[r2SCAN] K2NaO4Sb in #82, (1 0 0) face, 15.3-Å-thick slab (remark: doubtful: it includes the strain energy of another functional's geometry): E_surf = 0.4 J/m2
[r2SCAN] Cr4HfW in #216, titanium atom occupying a chromium lattice site, sublattice concentration 1/16: average DOS within approximately ±0.4 eV of the Fermi level = 0.809 states/eV per atom
[PBEsol] Ga2SeSi in #122, (1 1 0) face, 8.0-Å-thick slab: E_surf = 0.7 J/m2
[PET-OMAD-S (machine-learned potential)] Mo4TaW2 in #107, neutral tungsten vacancy defect (8-fold site), 35-atom cell, chemical potentials of the pure elements: formation energy = 3.6 eV
[r2SCAN] P2Pd4Y in #12: average DOS within approximately ±0.4 eV of the Fermi level = 0.364 states/eV per atom
[PBEsol] monoclinic InVO4 in C2/m, Hg substituting for In (site 1 of 2), 1 in 4: energy of substitution = 4.7 eV
[r2SCAN] LaPt4Si4Th in #12, neutral interstitial oxygen, 30-atom cell, chemical potentials of the pure elements: formation energy = -3.1 eV
[N12] AsF5ORb2 in #107: electron band mass = 0.97 mₑ
[HISS] lead telluride in #194, (11-20) face, 11.2-Å-thick slab: VBM depth below vacuum = 4.7 eV [experimental value: PbTe (Fm-3m): ionisation energy = 4.9 eV (photoemission threshold)]
[HSE06] N4SiSnZn2 in #82, iron atom occupying a tin lattice site, sublattice concentration 1/5: computed largest eigenvalue gap in the neighborhood of the Fermi level = 2.241 eV, computed energy gap between occupied and unoccupied states = 0.000 eV, net spin magnetisation per cell = 4 μB, largest atomic spin magnetic moment = 3.649 μB
[PBEsol] N3RhSr3 in #176, neutral nitrogen vacancy defect, 28 atoms/cell: average DOS within approximately ±0.4 eV of the Fermi level = 0.637 states/eV per atom
[HSE06] CuGdOSe in #129, (1 0 0) face, 5.8-Å-thick slab: largest atomic spin magnetic moment = 6.931 μB
[PET-OMat-S (machine-learned potential)] AgCa2GaSe4 in #121: ΔHf = -1.1 eV per atom
[BLYP] AgBaSbSe3 in #11, (0 1 0) face, 10.6-Å-thick slab (remark: doubtful: it includes the strain energy of another functional's geometry): E_surf = 0.3 J/m2
[PBEsol+DMFT] cubic perovskite potassium iron(II) fluoride: maximum long-time d-shell magnetic moment in the paramagnetic phase = 3.912 μB, maximum short-time (τ = 0) d-shell moment = 3.923 μB
[LDA] Ga3Hf3Ta2 in #162, neutral hafnium vacancy defect, 48-atom cell, chemical potentials of the pure elements (remark: doubtful: it includes the strain energy of another functional's geometry): formation energy = 4.4 eV
[r2SCAN] CoMgNNi2 in #123, neutral cobalt vacancy defect, 30 atoms/cell: average DOS within approximately ±0.4 eV of the Fermi level = 0.530 states/eV per atom, spin polarisation near the Fermi level = -18.96 %, net spin magnetisation per cell = 9.023 μB, largest atomic spin magnetic moment = 1.530 μB
[PBEsol] CoIr2Ni, (100)-oriented slab, thickness ~7 Å, Pt replacing the outermost Co atoms: average DOS within approximately ±0.2 eV of the Fermi level = 1.444 states/eV per atom, spin polarisation near the Fermi level = -9.14 %, largest atomic spin magnetic moment = 0.737 μB
[HSE06] BaSn2Te3 in #26, neutral barium vacancy defect, 24-atom cell, chemical potentials of the pure elements (remark: doubtful: it includes the strain energy of another functional's geometry): formation energy = 4.8 eV
[HSE06] AsBaCaF in #129: computed band gap Eg = 2.2 eV
[r²SCAN+rVV10] RhSc2Zn in #225, (1 1 0) face, 6.9-Å-thick slab: average DOS within approximately ±0.2 eV of the Fermi level = 0.728 states/eV per atom
[r2SCAN] NaCl-type radium oxide, lanthanum atom occupying a radium lattice site, sublattice concentration 1/16 (remark: doubtful): energy of substitution = -1.0 eV
[r2SCAN] Fe9Al2Ga in P-3m1: net magnetization = 1.8 μB per atom
[r2SCAN] LiMnPO4 in Cmcm, neutral O vacancy (3-fold site), 28-atom cell, from the pure elements (remark: not the ground state): formation energy = 4.9 eV